Computed values

compound	space group	case	method	remark	result
tetragonal BaCa$_2$NP	P4/mmm, #123	-	r2SCAN	-	formation energy -1.01 eV/atom
triclinic La$_4$Pd$_3$Rh	P$\bar{1}$, #2	(001) in-plane biaxial strain of +2%	HSE06	-	density of states within about 0.4 eV of the Fermi level 0.576 states/eV per atom; energy relative to the unstrained cell 5.718 meV/atom; mean in-plane stress, positive in tension 1.750 GPa
WIr2Co	I4/mmm	spins up-down-up-down	PBEsol	-	net magnetic moment 0.00 μB/atom
monoclinic Rb$_3$NaAu$_2$Sb$_2$	Pm, #6	at the lattice parameters of K$_3$NaAu$_2$Sb$_2$	PBEsol	-	elastic Debye temperature 131.5 K
tetragonal Sr$_4$PbTe$_5$	I4/mmm, #139	-	LAK	doubtful: it includes the strain energy of another functional's geometry	formation energy -1.62 eV/atom
Ge2Sb4SeTe7	Pm	-	B3LYP	doubtful	theoretical smallest direct gap 0.833 eV
Ti3Co2Ga3	P-62m	-	TPSS	-	density of states within about 0.2 eV of the Fermi level 0.530 states/eV per atom
Pt4Au2Ag3	C2/m	-	PET-OMat-S (machine-learned potential)	without LO-TO splitting	highest zone-center phonon frequency 166 cm-1
InAl3P3Sb	Pmm2	+2% uniaxial strain along [001]	PBEsol	-	theoretical smallest direct gap 0.834 eV
Sr2PtCoSi2	P-4m2	+1.6% biaxial strain in the (001) plane, other dimensions held	HSE06	-	theoretical band gap 0.00 eV
monoclinic HfSn$_2$S$_2$Se$_4$	Cm, #8	uniaxial strain ∥ [010]: +1.6%	HSE06+D3	-	theoretical smallest direct gap 1.685 eV; energy relative to the unstrained cell 2.472 meV/atom; uniaxial stress, positive in tension 1.698 GPa
rutile VO2	P42/mnm	-	TPSS	-	density of states within about 0.2 eV of the Fermi level 0.479 states/eV per atom; spin polarisation near the Fermi level 99.57 %; largest spin moment on one atom 1.041 μB